Compound  Space group  Case  Functional  Remark  Result
WMo3S6Se2  Cm  at 1.5 GPa  TASK  -  direction-averaged hole mass m$_{h}$ (harmonic mean) 0.663 m_e
InScYN$_{3}$  I4mm, tetragonal  +2% biaxial strain in the (100) plane, other dimensions held  DFT-PBEsol  -  direction-averaged hole mass m$_{h}$ (harmonic mean) 0.365 m_e; strain energy 12.88 meV/atom; mean in-plane stress σ$_{∥}$ (positive = tensile) 7.668 GPa
AlGaO$_{3}$  R3m, rhombohedral  +2% biaxial strain in the (0001) plane  TPSS  -  direction-averaged hole mass m$_{h}$ (harmonic mean) 0.711 m_e; strain energy 11.13 meV/atom; mean in-plane stress σ$_{∥}$ (positive = tensile) 9.155 GPa
Sc2GaAl2N5  R-3m  on the lattice of Sc2InAl2N5  DFT-r2SCAN  -  direction-averaged hole mass m$_{h}$ (harmonic mean) 0.613 m_e
GeSi$_{3}$O$_{8}$  P$\bar{4}$, tetragonal  +1.6% biaxial strain in the (001) plane  DFT-PBE  doubtful  direction-averaged hole mass m$_{h}$ (harmonic mean) 4.593 m_e
SrYGaO4  I4mm  -  DFT-PBEsol  -  direction-averaged hole mass m$_{h}$ (harmonic mean) 1.661 m_e
ZrHfGe$_{2}$O$_{8}$  Pmmm, orthorhombic  +2% biaxial strain in the (001) plane  DFT-r2SCAN  -  direction-averaged hole mass m$_{h}$ (harmonic mean) 2.066 m_e
ZnCd$_{2}$MgO$_{4}$  Pm, monoclinic  -  DFT-PBEsol  -  direction-averaged hole mass m$_{h}$ (harmonic mean) 0.365 m_e
Sn$_{2}$ZrS$_{5}$Se  P3m1, trigonal  -  PBE+D3(BJ)  -  direction-averaged hole mass m$_{h}$ (harmonic mean) 0.623 m_e
CaLiBr$_{3}$  Pm$\bar{3}$m, cubic  -  DFT-PBEsol  -  direction-averaged hole mass m$_{h}$ (harmonic mean) 1.338 m_e
AgTaO3  Pm-3m  -  revPBE  -  direction-averaged hole mass m$_{h}$ (harmonic mean) 1.636 m_e
TiHfS$_{4}$  P2$_{1}$/m, monoclinic  -  DFT-PBE  doubtful  direction-averaged hole mass m$_{h}$ (harmonic mean) 0.458 m_e